Calculated properties

ReTaBaO7 (R-3) was studied in r²SCAN, where its atomic volume equals 15.5 Å^3/atom.

ZnAu6Ag3(311) (P2_1/m) was studied in r²SCAN, where its vacuum work function equals 4.84 eV.

Nb3Ta3Ti26N32 (R3m) was studied in r²SCAN, where its net magnetic moment μ equals 0.00 Bohr magnetons per atom.

Within r2SCAN+rVV10, SrLa3Sb2 (P4/nmm) (remark: the magnetic order is undecided) is found to have a net magnetic moment μ of 0.25 Bohr magnetons per atom.

Within r2SCAN+rVV10, Tl2Bi2SnO6 (P-3) is found to have an incompressibility of 40 GPa.

Within r²SCAN, AlNdSrGeO6 (C2/c) is found to have an atomic volume of 10.8 Å^3/atom.

Within the study of a defect (r2SCAN+rVV10, against HSE06's band edges), a Te atom occupying an I lattice site (Te_I) in vacancy-ordered double perovskite HfCs2I6 is found to have a defect formation energy at mid-gap under the most favorable growth conditions of 1.27 eV.

Within r²SCAN, Zn2NbTiZr8Sb4 (I-42m) is found to have an incompressibility of 125 GPa.

V3Ta2S8(11-1) (C2/m) was studied in r²SCAN, where its molecular H2 adsorption energy (DFT, r2SCAN) equals -0.21 eV.

EuB2O4(01-15) (R-3) was studied in r²SCAN, where its E_vac − E_VBM equals 1.88 eV.

Li13Zn4N7 (R-3m) was studied in r²SCAN, where its net magnetic moment μ equals 0.00 Bohr magnetons per atom.

Within GGA-PBEsol, Zn5Ta17 (P2/m) is found to have an incompressibility of 176 GPa.

TiCs3S3 (C2/m) was studied in the study of doping limits (r2SCAN, against HSE06's band edges), where its EC − EF at the n-type doping limit equals 0.08 eV and its p-type dopability limit above the valence band edge equals -1.12 eV.

Within r2SCAN+rVV10, LiAs3O8 (P2/c) is found to have a net magnetic moment μ of 0.00 Bohr magnetons per atom.

Within r2SCAN+rVV10, Bi2Se (P-3m1) is found to have a shear modulus of elasticity of 19 GPa and a Young's modulus E of 50 GPa.

Re4C2N (P6_3/mmc) (spin-unpolarized) was studied in r²SCAN, where its atomic volume equals 10.7 Å^3/atom.